First-principles data

We ran r²SCAN on a CoRe/amorphous Al2O3 stack (remark: a learned potential made the glass) and found that its metal work function after separation from the dielectric is 4.60 eV and its work of separation W_sep without relaxation is 1.86 J/m².